{"compound": "CsCl-type HfCo(211) surface", "method": "r²SCAN", "specific surface energy [J/m²]": 2.46}
{"compound": "YCuSb2", "space_group": "P4/nmm", "system": "(103) surface", "method": "GGA-PBEsol", "specific surface energy [J/m²]": 0.86}
{"compound": "BaCdGa4O8(011) surface", "space_group": "Imm2", "method": "r²SCAN", "specific surface energy [J/m²]": 1.13}
{"compound": "CaMg4Au2(111) surface", "space_group": "P42/mnm", "method": "r²SCAN", "specific surface energy [J/m²]": 0.89}